Computed values

We ran GW (G0W0 from PBE) on cubic perovskite SnSrO$_{3}$ (at 16 gigapascals) and found that its calculated E$_{g}$ is 4.4 eV. When SnSrO3 (orthorhombic perovskite, Pnma) at ambient pressure is measured, the band gap is 4.27 eV (indirect).
When the sodium silver chloride NaAgCl$_{2}$ (No. 166) is calculated with rSCAN, the calculated E$_{g}$ is 3.1 eV.